Calculated properties

At the DFT-PBE level, neutral interstitial Pb ($\mathrm{Pb_{i}}$) in KPb$_{2}$ [Fd$\bar{3}$m, no. 227] (24-atom cell) shows a density of states within about 0.4 eV of the Fermi energy of 0.449 states/eV per atom.
At the DFT-r2SCAN level, P substituting for C (next to 1 Nb and 3 Si) in NbSi2C3 [P3m1] (1 in 12) shows a density of states within about 0.4 eV of the Fermi energy of 0.282 states/eV per atom.
At the DFT-r2SCAN level, MgGa$_{3}$ [P6$_{3}$/mmc, no. 194] (remark: doubtful) shows a density of states within about 0.4 eV of the Fermi energy of 0.420 states/eV per atom.
According to DFT (LDA), a neutral Zr vacancy ($\mathrm{V_{Zr}}$) (next to 6 Se) in Zr$_{2}$Pt$_{3}$S$_{3}$Se$_{7}$ [P3m1, no. 156] (45-atom cell) has a density of states within about 0.4 eV of the Fermi energy of 0.308 states/eV per atom.
According to DFT-PBEsol, a two-dimensional crystal of Sn$_{2}$Ge$_{2}$S$_{4}$TeSe$_{3}$ has a density of states within about 0.4 eV of the Fermi energy of 0.177 states/eV per atom.
According to DFT-PBEsol, InAlAs$_{2}$ [P$\bar{3}$m1, no. 164] has a density of states within about 0.4 eV of the Fermi energy of 0.385 states/eV per atom.
According to DFT-PBE, a neutral Ge vacancy in Pb3C2Ge [P3m1] (24-atom cell) has a density of states within about 0.4 eV of the Fermi energy of 0.283 states/eV per atom.
According to DFT-PBE, InAlBAs3 [P3m1, No. 156] has a density of states within about 0.4 eV of the Fermi energy of 0.072 states/eV per atom.
According to PW91, Ga at the Al position ($\mathrm{Ga_{Al}}$) (next to 6 Al, 6 Ni and 1 Pt) in PtNi$_{3}$Al$_{4}$ [R3, no. 146] (25% Ga) has a density of states within about 0.4 eV of the Fermi energy of 0.283 states/eV per atom.
At the DFT-r2SCAN level, Ta$_{2}$Nb$_{2}$AsP$_{3}$ [Cm, no. 8] shows a density of states within about 0.4 eV of the Fermi energy of 0.183 states/eV per atom.
At the r2SCAN+SOC level, a neutral Ta vacancy in HfTa2Mo2C5 [C2/m] (30-atom cell) shows a density of states within about 0.4 eV of the Fermi energy of 0.345 states/eV per atom.
According to WC, Li$_{11}$Mg [P$\bar{6}$m2, no. 187] has a density of states within about 0.4 eV of the Fermi energy of 0.448 states/eV per atom.